GaInSc2O6 (space group R3, No. 146)
functional: GW (G0W0 from PBE)
theoretical band gap: 4.73 eV

YGaIn2N4 (space group Pm, No. 6), external pressure of 1.5 GPa
functional: optB88-vdW
electron effective mass: 0.12 electron masses

Na3SbSeS3 (space group R3m), -2.25% biaxial strain in the (0001) plane
functional: mBJ
hole mass (harmonic mean over directions): 1.145 m_e

Al3Ti3C5 (space group P6_3/mmc, No. 194), under biaxial strain of -1% in the (0001) plane
functional: r²SCAN
volume: 10.5 Å³ per atom